First-principles data

crystal & theory & mean atomic volume [Å³ per atom] \\
\hline
L12 Ni$_{3}$Pt & SevenNet-0 (machine-learned potential) & 12 \\